Calculated properties

LiYGa4 (space group P-6m2), neutral Li vacancy, 36-atom cell
functional: DFT-PBE
average outward relaxation of the first-neighbor shell around the defect: -0.021 Å
maximum host-atom displacement Δr_max: 0.041 Å

WMoS2Se2 (space group P3m1), neutral selenium on the molybdenum site, -1.5% biaxial strain in the (0001) plane, 24-atom supercell
functional: rVV10
average outward relaxation of the first-neighbor shell around the defect: 0.167 Å
maximum host-atom displacement Δr_max: 0.241 Å

Na6AuCuO4 (space group Cmmm), neutral Cu vacancy, 48-atom cell
functional: DFT-PBE
average outward relaxation of the first-neighbor shell around the defect: 0.190 Å
maximum host-atom displacement Δr_max: 0.190 Å

Ga3AlP4 (space group P-4m2), neutral P-on-Ga antisite (site 2 of 2), 32-atom cell
functional: DFT-PBE
average outward relaxation of the first-neighbor shell around the defect: 0.010 Å
maximum host-atom displacement Δr_max: 0.037 Å